Ca2O8Sn3 [C2/m, No. 12], uniaxial [010] strain of +2% by r²SCAN → energy relative to the unstrained cell 3.030 meV/atom, uniaxial stress, positive in tension 3.474 GPa
AsGa4NP2 [Cm, No. 8], +1.2% isotropic strain within the (001) plane by r²SCAN → energy relative to the unstrained cell 2.935 meV/atom, mean in-plane stress, positive in tension 2.121 GPa
zincblende CdS [F-43m, No. 216], uniaxial [001] strain of +0.5% by rVV10 → energy relative to the unstrained cell 0.037 meV/atom, uniaxial stress, positive in tension 0.120 GPa
CuAu-ordered CuInSe2, +3% isotropic strain within the (001) plane by GGA-PBEsol → energy relative to the unstrained cell 7.860 meV/atom, mean in-plane stress, positive in tension 1.759 GPa
AgCuIn2Se2Te2 [P1, No. 1], [010]–[100] shear strain: +2.25% by r²SCAN → energy relative to the unstrained cell 1.141 meV/atom, shear stress 0.564 GPa
MoN2 [P6_3/mmc, No. 194], uniaxial [11-20] strain of +1.2% by r²SCAN+rVV10 → energy relative to the unstrained cell 1.816 meV/atom, uniaxial stress, positive in tension 5.399 GPa
Ag4ScY [C2/m, No. 12], +1.5% isotropic strain within the (010) plane by SevenNet-0 (machine-learned potential) → energy relative to the unstrained cell 1.932 meV/atom, mean in-plane stress, positive in tension 0.976 GPa
AlMg2Pd2 [Immm, No. 71], uniaxial [001] strain of +1.5% by EAM (force field) (remark: doubtful: it relaxed to a cell whose proportions differ from the given one's by over 8%) → energy relative to the unstrained cell 0.786 meV/atom, uniaxial stress, positive in tension 0.875 GPa
w-BN [P63mc], +3.38% shear strain between [1-100] and [11-20] by MACE-MPA-0+D3(BJ) (machine-learned potential) → energy relative to the unstrained cell 7.168 meV/atom, shear stress 11.73 GPa
AsB2Sb [R3m, No. 160], +1.6% isotropic strain within the (0001) plane by GGA-PBEsol → energy relative to the unstrained cell 7.225 meV/atom, mean in-plane stress, positive in tension 4.493 GPa
Ba3O8Sb2 [R-3m, No. 166], +1.2% isotropic strain within the (0001) plane by r²SCAN → energy relative to the unstrained cell 1.606 meV/atom, mean in-plane stress, positive in tension 1.194 GPa
wolframite InO4Ta, [100]–[010] shear strain: +2.25% by MS0 → energy relative to the unstrained cell 1.297 meV/atom, shear stress 1.544 GPa
BaGeO3 [R-3, No. 148], (11-20)-plane biaxial strain: +1%, cell clamped out of plane by r²SCAN → energy relative to the unstrained cell 2.035 meV/atom, mean in-plane stress, positive in tension 2.249 GPa
AgLi2LaP2 [P-3m1], +3% uniaxial strain along [0001], other dimensions held by DFT-LDA → energy relative to the unstrained cell 6.539 meV/atom, uniaxial stress, positive in tension 4.157 GPa
CdO5Zn4 [R3m, No. 160], +1% isotropic strain within the (0001) plane by r²SCAN+rVV10 → energy relative to the unstrained cell 1.595 meV/atom, mean in-plane stress, positive in tension 2.028 GPa
chalcopyrite N2SiZn, +2.4% isotropic strain within the (001) plane by GGA-PBEsol → energy relative to the unstrained cell 9.449 meV/atom, mean in-plane stress, positive in tension 6.072 GPa
CaFHO [R3m, No. 160], +1.6% isotropic strain within the (0001) plane by SevenNet-l3i5 (machine-learned potential) → energy relative to the unstrained cell 2.585 meV/atom, mean in-plane stress, positive in tension 1.824 GPa
KRbTl2O2 [Cm], -2.4% biaxial strain in the (010) plane, other dimensions held by r²SCAN → energy relative to the unstrained cell 5.340 meV/atom, mean in-plane stress, positive in tension -1.537 GPa
InN2Sc [R3m, No. 160], -0.5% isotropic strain within the (0001) plane by r²SCAN → energy relative to the unstrained cell 0.762 meV/atom, mean in-plane stress, positive in tension -1.423 GPa
Al7As2Sb5 [R3m, No. 160], uniaxial [11-20] strain of +2% by r²SCAN → energy relative to the unstrained cell 3.019 meV/atom, uniaxial stress, positive in tension 1.740 GPa
CdS3Te2Zn4 [R3m, No. 160], (11-20)-plane biaxial strain: +1.5%, cell clamped out of plane by PET-OMAD-S (machine-learned potential) → energy relative to the unstrained cell 4.433 meV/atom, mean in-plane stress, positive in tension 1.939 GPa
Ca2LaNbO6 [R3, No. 146], -2% isotropic strain within the (0001) plane by r²SCAN+rVV10 → energy relative to the unstrained cell 9.242 meV/atom, mean in-plane stress, positive in tension -5.234 GPa
SSeSn4Te2 [R3m, No. 160], +1.2% isotropic strain within the (11-20) plane by optB88-vdW → energy relative to the unstrained cell 1.606 meV/atom, mean in-plane stress, positive in tension 0.658 GPa
BeCu2SnTe4 [I-4, No. 82], uniaxial [100] strain of -0.8% by MACE-MPA-0 (machine-learned potential) → energy relative to the unstrained cell 0.208 meV/atom, uniaxial stress, positive in tension -0.299 GPa